DFT results

According to r2SCAN meta-GGA, LaMg6In2 in P4/mmm has a lanthanum 5d occupation number per atom of 2.2, a La 5d-band center vs. EF (occupied states) of -1.64 eV, a lanthanum 4f occupation number per atom of 0.1, a La 4f-band center vs. EF (occupied states) of -1.01 eV, an indium 5s occupation number per atom of 1.4 and an In 5s-band center vs. EF (occupied states) of -5.79 eV.
At the r2SCAN meta-GGA level, FeTeS in Pmn21 shows a sulfur 3p occupation number per atom of 4.5 and an occupied S 3p band centre relative to the VBM of -4.39 eV.
According to r2SCAN+rVV10, AuH3SI3 in Pc has an iodine 5p occupation number per atom of 5.3 and an I 5p-band center vs. EF (occupied states) of -2.27 eV.
According to r2SCAN meta-GGA, TaPt6In in P4/mmm, tetragonal has a tantalum 5d occupation number per atom of 3.7, a Ta 5d-band center vs. EF (occupied states) of -4.39 eV, a platinum 5d occupation number per atom of 9.0, a Pt 5d-band center vs. EF (occupied states) of -3.82 eV, an indium 5s occupation number per atom of 1.2 and an In 5s-band center vs. EF (occupied states) of -6.69 eV.
At the r2SCAN meta-GGA level, BaMgCuGe2 in I-4m2, tetragonal shows a barium 5p occupation number per atom of 6.0, a Ba 5p-band center vs. EF (occupied states) of -13.29 eV, a copper 3d occupation number per atom of 9.8, a Cu 3d-band center vs. EF (occupied states) of -2.70 eV, a germanium 4s occupation number per atom of 1.6 and a Ge 4s-band center vs. EF (occupied states) of -8.31 eV.
According to r2SCAN meta-GGA, Ca4GeSi in R-3m has a germanium 4s occupation number per atom of 1.7, an occupied Ge 4s band centre relative to the VBM of -6.92 eV, a germanium 4p occupation number per atom of 4.6, an occupied Ge 4p band centre relative to the VBM of -0.54 eV, a silicon 3p occupation number per atom of 4.5 and an occupied Si 3p band centre relative to the VBM of -0.57 eV.
According to r2SCAN meta-GGA, Ca2Rh5Ga2Si in P4/mbm, tetragonal has a rhodium 4d occupation number per atom of 8.5, a Rh 4d-band center vs. EF (occupied states) of -2.44 eV, a gallium 4s occupation number per atom of 1.2, a Ga 4s-band center vs. EF (occupied states) of -7.27 eV, a gallium 4p occupation number per atom of 2.3 and a Ga 4p-band center vs. EF (occupied states) of -3.35 eV.
According to r2SCAN+U, SrMoO3 in P-1, triclinic has a molybdenum 4d occupation number per atom of 3.8, an occupied Mo 4d band centre relative to the VBM of -4.31 eV, an oxygen 2p occupation number per atom of 5.1 and an occupied O 2p band centre relative to the VBM of -4.23 eV.
According to r2SCAN+rVV10, C10H16MoN6 in P-1 has a molybdenum 4d occupation number per atom of 4.7, an occupied Mo 4d band centre relative to the VBM of -2.80 eV, a carbon 2p occupation number per atom of 2.5, an occupied C 2p band centre relative to the VBM of -7.55 eV, a nitrogen 2p occupation number per atom of 3.4 and an occupied N 2p band centre relative to the VBM of -5.71 eV.
At the r2SCAN meta-GGA level, Rb4KPd3F12 in Im-3m shows a fluorine 2p occupation number per atom of 5.7 and a F 2p-band center vs. EF (occupied states) of -4.35 eV.
At the r2SCAN meta-GGA level, ScCu4Zn2Al in R-3m shows an aluminum 3p occupation number per atom of 3.0 and an Al 3p-band center vs. EF (occupied states) of -4.17 eV.
According to r2SCAN meta-GGA, Hf3NbIn2 in Cmmm, orthorhombic has an indium 5p occupation number per atom of 2.4 and an In 5p-band center vs. EF (occupied states) of -2.47 eV.
According to r2SCAN+rVV10, AgHgI2 in P-1, triclinic has a silver 4d occupation number per atom of 9.9, an occupied Ag 4d band centre relative to the VBM of -3.17 eV, a mercury 5d occupation number per atom of 9.9, an occupied Hg 5d band centre relative to the VBM of -6.32 eV, an iodine 5p occupation number per atom of 5.5 and an occupied I 5p band centre relative to the VBM of -2.06 eV.
At the r2SCAN+U level, Na5V3Cl12 in P-62m, hexagonal shows a vanadium 3d occupation number per atom of 3.5, a V 3d-band center vs. EF (occupied states) of -1.58 eV, a chlorine 3p occupation number per atom of 5.6 and a Cl 3p-band center vs. EF (occupied states) of -3.55 eV.
At the r2SCAN meta-GGA level, CaIr2AlSi in P4/nmm, tetragonal shows an iridium 5d occupation number per atom of 8.3, an Ir 5d-band center vs. EF (occupied states) of -3.19 eV, an aluminum 3p occupation number per atom of 2.1, an Al 3p-band center vs. EF (occupied states) of -3.90 eV, a silicon 3p occupation number per atom of 2.9 and a Si 3p-band center vs. EF (occupied states) of -4.40 eV.
At the r2SCAN meta-GGA level, CaSiN2 in P21/c shows a silicon 3p occupation number per atom of 1.1, an occupied Si 3p band centre relative to the VBM of -4.28 eV, a nitrogen 2p occupation number per atom of 4.6 and an occupied N 2p band centre relative to the VBM of -2.52 eV.